Simulation summary

Calculations on Pb3Sn3Se4Te2 [C2/m, No. 12] (applied [010]–[001] shear of +4.5%) with DFT (PBEsol) yield an elastic strain energy of 3.022 meV per atom and a shearing stress of 0.737 GPa.
Calculations on HfSn4Se10 [P-3m1, No. 164] (-4.5% [1-100] uniaxial strain, lateral dimensions fixed) with r²SCAN+D3(BJ) yield an elastic strain energy of 20.98 meV per atom and a stress along the uniaxial loading direction (positive for tension) of -5.890 GPa.
Calculations on Rb2Al2BiAsH2 [Pm] (-0.8% uniaxial strain along [010]) with DFT (PBEsol) yield an elastic strain energy of 0.291 meV per atom and a stress along the uniaxial loading direction (positive for tension) of -0.430 GPa.
With PET-MAD-S 1.6+D3(BJ) (machine-learned potential), we obtain for Bi2Sb2SeTe5 [Cm] (+4.5% shear strain between [100] and [010]) an elastic strain energy of 4.557 meV per atom and a shearing stress of 0.985 GPa.
Calculations on Cs2PtF6 [P-3m1] (+0.75% shear strain between [1-100] and [11-20]) with r2SCAN meta-GGA yield an elastic strain energy of 0.046 meV per atom and a shearing stress of 0.105 GPa.
Calculations on In5AlP6 [Pm, No. 6] (biaxially strained by +0.75% in the (010) plane) with MACE-MPA-0 (machine-learned potential) yield an elastic strain energy of 1.193 meV per atom and a mean in-plane stress σ_∥ (positive = tensile) of 0.991 GPa.
With r²SCAN+D3(BJ), we obtain for HfS3 [Cmcm] (-1% biaxial strain in the (010) plane) an elastic strain energy of 2.254 meV per atom and a mean in-plane stress σ_∥ (positive = tensile) of -1.671 GPa.
Calculations on Rb2KAs [P63/mmc] (-0.5% biaxial strain in the (0001) plane) with MACE-MPA-0 (machine-learned potential) yield an elastic strain energy of 0.240 meV per atom and a mean in-plane stress σ_∥ (positive = tensile) of -0.189 GPa.